First-principles data

α-quartz SiO2(0001) with 9.7 geminal silanols per nm², band of the Si-O stretch of OH bonded to Si (mixed with the motion of the slab's own bonds; the lower in wavenumber of 2 such; one mode per cell), 1.4 nm² per periodic cell / r2SCAN+rVV10 (remark: not checked against measurements; less sure, as it couples to atoms that were held) / IR band intensity per simulation cell (electric field along the surface normal) 430 km/mol
Si(100)-(2×1) with coadsorbed OH and H (one pair per dimer, all OH along one edge of the dimer row), band of the bend of OH bonded to Si (one mode per cell) at the reacting site after the step O-H* + MoO2Cl2 → O-MoO2Cl* + HCl, 1.2 nm² per periodic cell / rev-vdW-DF2 (remark: not checked against measurements; the product may have lower forms) / IR band intensity per simulation cell (electric field along the surface normal) 100 km/mol